Formula & Symmetry & System & Functional & Remark & Result \\
\hline
single Ag adatom at a close-packed step of fcc Co(100) & - & - & transition-state theory on r²SCAN+rVV10 with RPBE's prefactor & this method missed its lab check on barriers; only a scale, as the barrier is under 3 kT & rate per path of hopping along the step's foot (400 °C) 9.4e+10 s⁻¹ \\
germanium & - & substitutional chromium ($\mathrm{Cr_{Ge}}$), at the measured lattice, charge 0, spin 1, about Td symmetry, nucleus: Ge with 4 Ge at 2.45 Å, 6.21 Å from the atom with the most spin, mean of 12 alike & PBEsol on HSE06 geometries & may be spin-contaminated & net spin on the atom (in its Voronoi cell) -0.011 electrons \\
sapphire (aluminum(III) oxide) & - & gold at the aluminum position ($\mathrm{Au_{Al}}$), charge 0, spin 1, about C3 symmetry, nucleus: Al with 6 O at 1.84 to 1.97 Å, 2.85 Å from the atom with the most spin, mean of 3 alike & r²SCAN on HSE06 geometries & - & quadrupole coupling eQVzz/h of ²⁷Al -1.96 MHz; net spin on the atom (in its Voronoi cell) -0.003 electrons \\
RhSi & Pnma & Ta migration by the vacancy mechanism, on Rh's site, paired with a vacancy of Rh, axes b < a < c, rich limits set by the pure elements or spontaneous vacancies, ignoring other compounds & optB86b-vdW on r²SCAN geometries & the same calculation in r2SCAN missed its lab check; may not be converged with the cell's size; an upper bound; diffusion in real samples may be far faster & activation energy of diffusion with equilibrium vacancies (Rh-rich) 5.17 eV; activation energy of diffusion with equilibrium vacancies (Si-rich) 3.61 eV \\
vanadium aluminium carbide & P6$_{3}$/mmc & vacancy-mediated iron diffusion, Al-site substitutional–vacancy pair, vacancy also on the Al site & RPBE on r²SCAN geometries & the same calculation in r2SCAN missed its lab check; diffusion in real samples may be far faster & activation energy of diffusion with equilibrium vacancies (against bulk Al) 3.60 eV \\
h-boron nitride & P6$_{3}$/mmc & nitrogen–aluminum complex ($\mathrm{N_{B}}$–$\mathrm{Al_{B}}$), at the measured lattice, charge +1, spin 1/2, about C1 symmetry, nucleus: N with 1 N at 1.34 Å, 1 B at 1.46 Å and 1 Al at 1.80 Å, 1.34 Å from the atom with the most spin & PBEsol on HSE06 geometries & - & isotropic ¹⁴N hyperfine coupling a 2.25 MHz; axial ¹⁴N hyperfine coupling b (A∥ = a + 2b) 7.30 MHz; quadrupole coupling eQVzz/h of ¹⁴N 5.11 MHz; net spin on the atom (in its Voronoi cell) 0.142 electrons \\
Ti2N & P42/mnm & Rh on N's site, rich limits set by the pure elements or spontaneous vacancies, ignoring other compounds & r2SCAN meta-GGA & not checked against measurements & solution energy (Ti-rich, Rh from bulk Rh) 2.43 eV; solution energy (N-rich, Rh from bulk Rh) 6.83 eV \\
Ir(cyclo[CCHCHCHCH])(C$_{2}$H$_{4}$)$_{2}$/Ir(100) & - & - & r²SCAN+rVV10//rev-vdW-DF2 & the same calculation in rev-vdW-DF2 missed its lab check; an adsorbate's ring lies on the surface, and has nearly left its metal & formation energy (against Ir(s), CH4(g) and H2(g)) 6.91 eV \\
La_Mo substitutional defect in amorphous MoN & - & site average & PBEsol on r²SCAN geometries & not checked against measurements; a learned potential made the glass & substitution energy (against bulk La and bulk Mo) -0.14 eV \\
product complex of the gas-phase silylation Rh(MeCp)(chd) + SiH4 → Rh(SiH3)(chd) + MeCpH & - & singlet; MeCpH: 1-methylcyclopentadiene, chd: 1,3-cyclohexadiene & ωB97X-D3(BJ) & - & Rh-C distance (bond that the reaction breaks) 2.14 Å; Rh-C Mayer bond order (bond that the reaction breaks) 2.06; H-Si distance (bond that the reaction breaks) 2.54 Å; H-Si Mayer bond order (bond that the reaction breaks) 0.00; Rh-Si distance (bond that the reaction forms) 2.37 Å; Rh-Si Mayer bond order (bond that the reaction forms) 0.77 \\
hydroxylated monoclinic HfO$_{2}$(-111) slab carrying 2.3 bridging and 2.3 terminal OH groups per square nanometer & - & band of the symmetric Hf-O stretch of OH bonded to two Hf (mixed with the symmetric Hf-O stretch of O bonded to two Hf; 3 modes per cell) at the reacting site before the step (O)2HfCl2* + H2O → (O)2HfCl(OH)* + HCl (earlier: HfCl4 binds at O-H and loses Cl as HCl, then the grafted group loses Cl as HCl to another O-H), A$_{cell}$ = 1.3 nm² & DFT (PBEsol) & - & mean length of the stretching bonds 2.116 Å \\
bilayer of PtSSe (S-Pt-Se from the bottom) on PtSSe (Se-Pt-S from the bottom) in AcB AcB stacking & - & site order: bottom to top, uppercase = anion & HSE06-D3(BJ) on r²SCAN+rVV10 geometries & not checked against measurements; sensitive to the layer spacing, which this method didn't relax & energy relative to AcB CbA stacking -104.19 meV per unit cell \\
amorphous indium gallium zinc oxide with an atomic ratio of In:Ga:Zn = 3:2:1 & - & O atom (bonded to 2 In and 2 Zn; 3.96 Å from the defect) at interstitial H (charge -1; as a hydroxyl; nearest metals Ga at 2.4 Å, Ga at 2.5 Å, In at 2.6 Å, In at 2.9 Å and Ga at 3.3 Å) & r2SCAN meta-GGA & not checked against measurements; a learned potential made the glass; metals trap two of the electrons, and in HSE06 such forms are almost never as stable as charge +1; without the cell's charged background, about 0.2 eV higher per unit of positive charge; with the core hole its sign may differ & initial-state O 1s binding-energy shift (relative to its element's mean in the defect-free film) -0.12 eV; initial-state O 1s binding-energy shift (relative to the same atom without the defect) -0.06 eV \\
sphalerite-type AlN with In and La occupying 4.17% and 4.17% of the cation sublattice, respectively & - & fully relaxed, single Al$_{44}$In$_{2}$La$_{2}$N$_{48}$ SQS & DFT (PBEsol) & not checked against measurements & lattice constant a 4.448 Å \\
amorphous-phase La$_{2}$Si$_{2}$O$_{7}$ & - & reaction Si-O + HF → Si-F + H-O of one molecule with one Si-O bond, one bond selected for low product energy, r = 1.64 Å, CN(attacked Si) = 4 O, CN(leaving O) = 1 Si + 2 La, angles to the bond at the leaving atom 96° and 108° & transition-state theory on r²SCAN+rVV10 & not checked against measurements; a learned potential made the glass; other bonds change too; the search is unsure in glasses with a metal; the highest of 2 saddles; rough, as the saddle's unstable mode wasn't resolved; a higher saddle may lie on the way; no tunnelling or back reaction & log10 of the rate per bond in s⁻¹ (in equilibrium with the gas at 1 bar, 400 °C) 2.9; log10 of the rate per bond in s⁻¹ (in equilibrium with the gas at 1 bar, 900 °C) 3.9 \\
hexagonal lanthanum sesquioxide & P-3m1 & vacancy–yttrium complex ($\mathrm{v_{O}}$–$\mathrm{Y_{La}}$), q = -1, S = 1/2, 6-fold coordinated O site with a mean La–O distance of 2.73 Å, approximate C1 symmetry & HSE06 hybrid DFT & this charge is never the stable one; the defect's images may have set the spin's place & net spin on all the La atoms 0.44 electrons; net spin on all the O atoms 0.48 electrons; net spin on all the Y atoms 0.08 electrons \\
amorphous InGaZnO4 with 6.9 OH per nm² & - & reaction O-H* + Si2H6 → O-SiH3* + SiH4 (first ligand exchange), 1.16 nm² cell & rev-vdW-DF2//r²SCAN+rVV10 & not checked against measurements; one patch of a glass that a learned potential made & adsorption energy before reaction (negative if bound) -0.48 eV; reaction energy (from the separated reactants to the separated products) -1.02 eV; reaction energy (from the separated reactants to the separated products, at the best site found) -1.11 eV; reaction energy (from the separated reactants to the adsorbed products, before desorption) -1.34 eV; desorption energy of the gaseous product 0.32 eV \\
GaN(10-10):F,H (F on each top Ga, H on each top N) & - & recoil ejection of H from the surface, primary knock-on atom H, 0.65 Å deeper than the outermost atom, 1 H–N bond to the slab, directed along the normal toward vacuum, 0.99 nm² cell, 0 K & r²SCAN+rVV10 on r²SCAN geometries & not checked against measurements & frozen-atom removal energy (to take neutral H far away with every atom frozen) 5.18 eV \\
In-Ga-O in the amorphous phase (In:Ga at. ratio 3:1) & - & O atom (bonded to 3 In and 1 Ga; 3.10 Å from the defect) at an O vacancy (charge 0; the missing O was bonded to 2 In and 2 Ga; nearest metals Ga at 1.5 Å, Ga at 1.7 Å, In at 2.5 Å, In at 2.7 Å and In at 3.6 Å) & r2SCAN meta-GGA & such values missed their lab check; a learned potential made the glass & quadrupole coupling C_Q of ¹⁷O -1.22 MHz; field-gradient asymmetry η 0.66 \\
indium monophosphide & - & nitrogen interstitial migration, path: the lowest for long-range travel, charge +1 & r2SCAN meta-GGA & a change of spin could lower the barrier; a rival form or path lies close; this method missed its lab check & migration barrier at a hydrostatic volume change of -1.5% 1.529 eV; migration barrier at a hydrostatic volume change of +1.5% 1.559 eV; migration barrier at -2% biaxial strain in the (001) plane in the most favourable orientation 1.439 eV; migration barrier at +2% biaxial strain in the (001) plane in the most favourable orientation 1.508 eV; migration barrier at -1% strain under uniaxial stress along [110] in the most favourable orientation 1.539 eV; migration barrier at +1% strain under uniaxial stress along [110] in the most favourable orientation 1.540 eV \\
missing O atom near the interface of amorphous HfO$_{2}$ with amorphous SiO$_{2}$ & - & 5.5 Å from interface 1 on the amorphous SiO$_{2}$ side & HSE06 hybrid DFT & one site in one model; shallow levels aren't counted & stable charge with the Fermi level at the VBM of amorphous HfO2 2 e; stable charge with the Fermi level at the CBM of amorphous HfO2 0.00 e \\
4H-SiC(0001) with 1 ML of OH atop the surface Si atoms & - & band of the O-H stretch of hydrogen-bonded OH bonded to Si (the highest in wavenumber of 3 such; 3 modes per cell) at the reacting site after the step O-H* + HfCl4 → O-HfCl3* + HCl, A$_{cell}$ = 1.0 nm² & DFT (PBEsol) & not checked against measurements; an idealized termination; the product may have lower forms & infrared intensity (per cell, field normal to the surface) 11 km/mol \\
the reaction Ru(MeCp)2* → Ru(MeCp)* + (MeCp)* on Ru(0001) precovered with 10.1 H per nm² & - & 1.59 nm² cell & r²SCAN+rVV10//rev-vdW-DF2 & the same calculation in rev-vdW-DF2 missed its lab check on clean surfaces' barriers; the search may have missed a lower arrangement of the layer; DFT didn't follow the whole path & activation barrier from the adsorbed reactant 1.49 eV; energy of the transition state relative to the gas-phase reactant 0.04 eV \\
bare CoSi2(111), ending in a Si-Co-Si trilayer & - & ordered monolayer of the carboxylic acid C13H26O2 (R-COOH → RCOO* + ½ H2, R = dodecyl) & r²SCAN+rVV10 on rev-vdW-DF2 geometries & this kind of calculation missed its lab check; at one density or more, includes a rearrangement of the surface & packing density with the lowest energy per molecule (out of 3.28, 4.1 and 5.47) 4.10 molecules/nm² \\